{"formula": "RbCNS", "sg": "Pbcm, no. 57", "case": "lattice parameters set to KCNS values", "xc": "HSE06@PBE", "theoretical smallest direct gap [eV]": 5.104}